Crystal	System	Functional	Remark	Result
Mo substituting for Cu at the (112)[1-10] symmetric tilt grain boundary in θ-CuAl2	one solute atom per 0.83 nm²	RPBE	not checked against measurements; the fracture surfaces are metastable	change in ideal work of separation per segregant atom, Rice-Wang thermodynamic model, segregant at its most favourable site on either fracture surface (negative if embrittling) 0.07 eV
V segregated at the Σ5 (210)[001] symmetric tilt grain boundary in bcc Mo	0.89 nm² per solute atom	PBEsol	only its sign in r2SCAN was checked against measurements; the fracture surfaces are metastable	Rice-Wang ΔW_sep per solute, no solute migration to a better surface site after cleavage (< 0 embrittling) 0.16 eV
F at the Σ11 (113)[1-10] symmetric tilt grain boundary in fcc Au	one solute atom per 0.71 nm²	RPBE	only its sign in r2SCAN was checked against measurements	Rice-Wang ΔW_sep per solute, no solute migration to a better surface site after cleavage (< 0 embrittling) -0.74 eV
tantalum solute at the Σ7 CSL symmetric tilt boundary (321)[-111] in fcc rhodium	0.81 nm² per solute atom	r²SCAN	only its sign was checked against measurements; the host has moments that may be an artifact	change in ideal work of separation per segregant atom, Rice-Wang thermodynamic model, segregant at its most favourable site on either fracture surface (negative if embrittling) -0.26 eV; change in the Griffith work of interfacial separation due to the solute (most stable site on either fracture surface) -0.05 J/m2
Al on the Ni site at the (111) twin boundary in MnP-type NiSi	1.14 nm² per solute atom	r²SCAN	not checked against measurements; the cut leaves faces that lie above the crystal's plain ones	Rice-Wang ΔW_sep per solute, no solute migration to a better surface site after cleavage (< 0 embrittling) -0.58 eV; change in work of separation per area, solute retained at the site exposed by cleavage -0.08 J/m2; solute segregation energy to the free surface of NiSi, substitutional bulk reference, no migration to another surface site after cleavage (negative favours segregation) -1.91 eV
Sb_Si at the coincidence interface of tetragonal MoSi2(110) with α-quartz SiO2(0001) terminated by O	interfacial solute density of one atom per 1.59 nm², 9:7 surface cells in coincidence at 19°, SiO2 side strained by 4.4% and 4%	r²SCAN	this method missed its lab check; an idealized interface, with no sites tried inside the SiO2; the partner has distorted; the conductor would break within itself first; the fracture surfaces are metastable; the bare oxygen-rich face may have a lower form	ΔW_sep per solute atom (Rice-Wang), solute on the MoSi2 fracture surface, negative for embrittlement -1.74 eV; solute-induced change in the work of separation per unit area, with the solute left on the MoSi2 fracture surface -0.17 J/m2
Ru on the Si site at the Σ11 (113)[1-10] symmetric tilt grain boundary in fluorite NiSi2	0.72 nm² per solute atom	RPBE	not checked against measurements; the cut leaves faces that lie above the crystal's plain ones	Rice-Wang ΔW_sep per solute, no solute migration to a better surface site after cleavage (< 0 embrittling) 1.66 eV
Ru substituting for Ni at the coincidence interface of Si-terminated NiSi2(111) with O-terminated α-quartz SiO2(0001)	interfacial solute density of one atom per 0.88 nm², 7:4 surface cells in coincidence at 19.1°, SiO2 side strained by 2.4% and 2.4%	PBEsol	the same calculation in r2SCAN missed its lab check; an idealized interface, with no sites tried inside the SiO2; the partner has distorted; the conductor would break within itself first; the bare oxygen-rich face may have a lower form	ΔW_sep per solute atom (Rice-Wang), solute on the NiSi2 fracture surface, negative for embrittlement 0.19 eV
Ir impurity at the coincidence interface of (111)-oriented Cu and (0001)-oriented Ru	one solute per 0.72 nm² of interface, lattice-matched at 13:12 surface cells with a 16.1° twist, mismatch strain of -2.7% and -2.7% taken up by Ru	r²SCAN	this method missed its lab check; an idealized interface, with no sites tried inside the Ru; the conductor would break within itself first	Rice-Wang change in cleavage work per impurity atom (negative when embrittling), impurity left on the Ru side of the cleaved interface 1.44 eV; solute-induced change in work of separation, with the solute on the Ru side after fracture 0.32 J/m2
Ag at the metal/ceramic-type coincidence boundary joining Ir(111) to the Si-terminated (111) face of 3C-SiC	interfacial solute density of one atom per 0.77 nm², 4:3 surface cells in coincidence at 30°, SiC side strained by 1.9% and 1.9%	r²SCAN	this method missed its lab check; an idealized interface, with no sites tried inside the SiC; the conductor would break within itself first; includes a transfer of charge that parted faces wouldn't have	ΔW_sep per solute atom (Rice-Wang), solute on the SiC fracture surface, negative for embrittlement -0.55 eV; solute-induced change in the work of separation per unit area, with the solute left on the SiC fracture surface -0.11 J/m2
Nb_Al at the Σ5 (310)[001] STGB of CsCl-type RhAl	0.84 nm² per solute atom	RPBE	not checked against measurements	change in ideal work of separation per segregant atom, Rice-Wang thermodynamic model, segregant at its most favourable site on either fracture surface (negative if embrittling) 0.04 eV
substitutional Ni on the Si site at the coherent C54 TiSi2(001)/O-terminated α-quartz SiO2(0001) interface	a single solute atom per 0.59 nm², 1:1 in-plane cell ratio, misoriented by 0.1°, SiO2 strained -2.9%/-3.4%, shortest axis taken as a and longest as c	RPBE	the same calculation in r2SCAN missed its lab check; an idealized interface, with no sites tried inside the SiO2; the conductor would break within itself first; the fracture surfaces are metastable; the bare oxygen-rich face may have a lower form	ΔW_sep per solute atom (Rice-Wang), solute on the TiSi2 fracture surface, negative for embrittlement -0.03 eV
Cl substituting for Si at the coincidence interface of B20 CoSi(001) with Ru(0001)	one solute atom per 0.96 nm², matched at 5:15 surface cells, rotated by 11.6°, Ru strained by 2.5% and -1.4%	r²SCAN	this method missed its lab check; an idealized interface, with no sites tried inside the Ru; r2SCAN probably overstates its magnetism; may not be fully relaxed; the host has moments that may be an artifact; the interface was relaxed in a higher electronic state; the conductor would break within itself first	Rice-Wang change in cleavage work per impurity atom (negative when embrittling), impurity left on the Ru side of the cleaved interface -3.63 eV; solute-induced change in work of separation, with the solute on the Ru side after fracture -0.61 J/m2
Ru at the coincidence interface of Rh(111) with two sheets of graphene	one solute atom per 0.81 nm², matched at 13:16 surface cells, rotated by 13.9°, graphene strained by -1.6% and -1.6%	RPBE+D4	the same calculation in r2SCAN missed its lab check; an idealized interface, with no sites tried inside the graphene; its dispersion energy is unsure; its electronic state is unsure	Rice-Wang change in cleavage work per impurity atom (negative when embrittling), impurity left on the Rh side of the cleaved interface 0.02 eV
Ti at the Cu/rock-salt TaN coincidence interface (Cu(111) ∥ TaN(111), Ta-terminated)	interfacial solute density of one atom per 0.72 nm², 13:9 surface cells in coincidence at 13.9°, TaN side strained by -2.3% and -2.3%	r²SCAN	this method missed its lab check; an idealized interface, with no sites tried inside the TaN; the partner has distorted; the conductor would break within itself first	ΔW_sep per solute atom (Rice-Wang), solute on the TaN fracture surface, negative for embrittlement 0.01 eV; solute-induced change in the work of separation per unit area, with the solute left on the TaN fracture surface 0.00 J/m2
Ru-doped Σ5 (001) twist grain boundary in fcc Ir	0.74 nm² per solute atom	RPBE	only its sign in r2SCAN was checked against measurements	change in ideal work of separation per segregant atom, Rice-Wang thermodynamic model, segregant at its most favourable site on either fracture surface (negative if embrittling) -0.03 eV